{"formula": "gaseous SnFI3⁻", "case": "doublet, anion of: fluorotriiodotin", "xc": "ωB97X-D3(BJ)", "highest Hirshfeld atomic spin density on any I atom": 0.24}